BaSr2ZrO5 (space group Immm), electrons by r2SCAN+SOC -> thermoelectric power at 900 K and a carrier density of 1e+18 cm⁻³ -686 μV/K, thermoelectric power at 900 K and a carrier density of 1e+19 cm⁻³ -488 μV/K, thermoelectric power at 900 K and a carrier density of 1e+20 cm⁻³ -294 μV/K, thermoelectric power at 900 K and a carrier density of 1e+21 cm⁻³ -120 μV/K
Ba4As2S (space group I-42d) by HSE06+SOC -> intrinsic carrier conc. (T = 900 K) 3.7e+15 cm^-3
Gd2MoO3(SeO3)3 (space group P-1) by r²SCAN -> specific heat at constant volume at 298 K 0.405 J/g·K
monoclinic Sc<sub>3</sub>RhC<sub>4</sub> (space group C2/m, No. 12), CB electrons by r2SCAN+SOC (remark: The undoped crystal's own electrons and holes change the coefficient by 10 μV/K or more up to 10²¹ per cm³ at 300 K, up to 10²¹ at 600 K and up to 10²¹ at 900 K, and the second set's often at heavier doping and lower temperature too. Those values, of which some even have their sign reversed, hang on the overlap, and on giving electrons and holes the same relaxation time. r2SCAN can close a real gap) -> thermoelectric power at 600 K and a carrier density of 1e+18 cm⁻³ 19 μV/K, thermoelectric power at 600 K and a carrier density of 1e+19 cm⁻³ 19 μV/K, thermoelectric power at 600 K and a carrier density of 1e+20 cm⁻³ 16 μV/K, thermoelectric power at 600 K and a carrier density of 1e+21 cm⁻³ -9 μV/K